First-principles data

Within PBE, PdPt2S3 (Cmc21, orthorhombic) is found to have a mass density of 8.934 g/cm³, a mean nearest-neighbour distance of 2.326 Å, an a of 3.593 Å, a b-axis lattice constant of 20.81 Å, a unit-cell edge length c of 5.895 Å and an average distance from the S site to its 6 nearest neighbors of 2.693 Å.